We ran PBE0-D3(BJ) on the gas-phase reaction SiH3(OtBu) → SiH2(OtBu) + H and found that its bond dissociation enthalpy (BDE) at 298 K is 364.5 kJ/mol and its ΔS_rxn at 298 K and 1 bar is 119 J/(mol K).
We ran HSE06 on C-site F paired with interstitial N in 4H-SiC (P63mc) (4H polytype, charge +1, spin 1/2, on the hexagonal site of C, about Cs symmetry, nucleus: F with 1 Si at 1.62 Å, part of the defect, 1.96 Å from the atom with the most spin) (remark: a lower, rearranged state exists; in a test radical the isotropic part was over 25% off the all-electron value) and found that its smallest-magnitude principal value of the ¹⁹F hyperfine tensor is 376 MHz, its ¹⁹F hyperfine A-tensor eigenvalue with the second-largest absolute value is 377 MHz, its largest-magnitude principal value of the ¹⁹F hyperfine tensor is 890 MHz and its core contribution to the ¹⁹F Fermi-contact hyperfine coupling is -112 MHz.
We ran r²SCAN+rVV10 on Y,Gd-codoped polar orthorhombic (Pca2_1) Hf0.5Zr0.5O2 with Y on 6.25% and Gd on 6.25% of the cation sites and compensating vacancies on 3.12% of the O sites (cell and ions relaxed to zero stress, single Hf14Zr14Y2Gd2O62 SQS cell, single-domain state, 1 along the long axis, 3 along P measured from the fluorite phase) (remark: not checked against measurements) and found that its elastic constant C11 is 334 GPa, its elastic constant C22 is 376 GPa, its elastic constant C33 is 380 GPa, its elastic constant C23 is 132 GPa, its elastic constant C13 is 116 GPa and its elastic constant C12 is 147 GPa.
We ran PBEsol ΔSCF on r²SCAN+rVV10 geometries on an N atom (bonded to 2 C and Sn; one of 2 alike) of intact adsorbed Sn(NMe2)4 on Mo(110) (clean surface) (coverage 0.89 × 10¹⁴ cm⁻²) (remark: its lab check passed, but had no case like this; at best metastable, as a reacted form is lower) and found that its N 1s core-level binding energy relative to E_F (calibrated against one experimental peak) is 397.79 eV.